According to optB88-vdW on rev-vdW-DF2 geometries, an ordered monolayer of the phosphonic acid C6H7O3P (R-PO(OH)2 → RPO3* + H2, R = phenyl) on bare Al(111) (4.84 molecules per nm², 2 per cell) (remark: not checked against measurements; noisy by about 0.05 eV) has a work function of the surface without the monolayer of 4.23 eV.